Calculated properties

Compound, Functional, Mo-H distance (reacting bond in the first reactant) [Å], Mo-H Mayer bond order (reacting bond in the first reactant), Hirshfeld charge on the Mo in the first reactant [e]
gas-phase insertion MoH2(EtCp)2 + SiH2 → MoH(EtCp)2(SiH3), ωB97X-D3(BJ), 1.67, 0.84, 0.35
gas-phase abstraction MoH2(EtCp)2 + H → MoH(EtCp)2 + H2, ωB97X-D3(BJ), 1.67, 0.84, 0.35